| Formula | Space group | Case | Method | Calculated band gap [eV] |
|---|---|---|---|---|
| KRbSeS | P3m1 | in the unit cell of CsKSeS | DFT-PBEsol | 0.93 |